DFT results

Sn4Cu2Ni (010) surface in C2/m, t_film = 8.2 Å / DFT (r2SCAN) (remark: doubtful) / D(E) averaged from about 0.2 eV below to about 0.2 eV above EF 0.475 states/eV per atom
zircon-type CrNdO4 (110) surface, t_film = 5.1 Å / DFT (PBEsol) / D(E) averaged from about 0.2 eV below to about 0.2 eV above EF 0.909 states/eV per atom / degree of spin polarisation around EF 99.90 % / largest single-site spin moment (m_max) 2.992 μB
CuCo2Ti3, (110)-oriented film, thickness of about 8 Å, with substitution of the outermost Co by Ir / hybrid DFT (HSE06) / D(E) averaged from about 0.2 eV below to about 0.2 eV above EF 0.526 states/eV per atom / degree of spin polarisation around EF 20.77 % / largest single-site spin moment (m_max) 1.733 μB
GaCa2Si (010) surface in Amm2, t_film = 8.8 Å / r2SCAN+D4 / D(E) averaged from about 0.2 eV below to about 0.2 eV above EF 0.405 states/eV per atom